Formula	Space group	Case	Theory	Density of states within about 0.4 eV of the Fermi level [states/eV per atom]	Spin polarisation near the Fermi level [%]	Net spin moment of the cell [μB]	Largest spin moment on one atom [μB]
ZrWS4	P-6m2	V substituting for Zr, 1 in 4	DFT (LDA)	0.283	19.89	1.017	0.684